DFT-LDA run on MgSc3In2, (110) film, about 8 Å thick, with Ga for the outermost In finished: density of states within about 0.2 eV of the Fermi energy = 1.352 states/eV per atom
DFT (PBEsol) run on Hf₃ZrN₃ (space group R3m, #160), (112̄0) surface, slab thickness = 6.4 Å finished: density of states within about 0.2 eV of the Fermi energy = 0.606 states/eV per atom